First-principles data

At the DFT (r2SCAN) level, BaPr$_2$NiO$_5$ (barium praseodymium nickel oxide) (P4/mbm, No. 127) shows a shear modulus of elasticity of 70 GPa and a Young's modulus E of 181 GPa.
At the r2SCAN+rVV10 level, Ca$_2$Cl$_2$F$_4$N$_6$Th$_5$ (R$\bar{3}$m, No. 166) shows a shear modulus of elasticity of 29 GPa and a Young's modulus E of 76 GPa.
According to DFT (r2SCAN), AlCsGeO$_4$ (P2$_1$, No. 4) has a shear modulus of elasticity of 23 GPa and a Young's modulus E of 60 GPa.
According to DFT (r2SCAN), the Ti-Fe-Co compound Ti$_4$Fe$_3$Co (R$\bar{3}$m, No. 166) has a shear modulus of elasticity of 89 GPa and a Young's modulus E of 222 GPa.
According to DFT (r2SCAN), B$_8$CdO$_{14}$Sr (Pm, No. 6) has a shear modulus of elasticity of 118 GPa and a Young's modulus E of 277 GPa.
According to DFT (LDA), TlScHf$_2$N$_2$ (thallium scandium hafnium nitride) (P6$_3$/mmc, No. 194) has a shear modulus of elasticity of 108 GPa and a Young's modulus E of 269 GPa.
At the DFT (r2SCAN) level, ThPt3 (R-3m) shows a shear modulus of elasticity of 66 GPa and a Young's modulus E of 179 GPa.
According to DFT (r2SCAN), WMoNi$_2$P$_4$ (tungsten molybdenum nickel phosphide) (P$\bar{6}$m2, No. 187) has a shear modulus of elasticity of 120 GPa and a Young's modulus E of 300 GPa.
At the DFT-PBEsol level, the Rb-Y-Pt compound RbYPt$_4$ (R$\bar{3}$m, No. 166) shows a shear modulus of elasticity of 47 GPa and a Young's modulus E of 126 GPa.
At the DFT (r2SCAN) level, LiAlTe2 (I-42d) shows a shear modulus of elasticity of 15 GPa and a Young's modulus E of 38 GPa.
According to DFT (r2SCAN), the Ni-In-Sn-Bi compound Ni$_{12}$In$_{10}$SnBi$_3$ (R3m, No. 160) has a shear modulus of elasticity of 27 GPa and a Young's modulus E of 71 GPa.
According to DFT (r2SCAN), Ca$_2$Bi$_2$Mg$_2$O$_9$ (calcium bismuth magnesium oxide) (P$\bar{3}$c1, No. 165) has a shear modulus of elasticity of 56 GPa and a Young's modulus E of 145 GPa.